Computed values

crystal; space group; method; result
Sc2IrGa8; P4/mmm; r2SCAN; "interband ε2 at 3 eV 17; interband ε2 at 5 eV 8.9"
Sc4Zn2GaAl; R-3m, no. 166; r2SCAN; "interband ε2 at 0.5 eV 32; interband ε2 at 0.75 eV 10; interband ε2 at 1 eV 9.7; interband ε2 at 1.25 eV 18; interband ε2 at 1.5 eV 33; interband ε2 at 2 eV 25"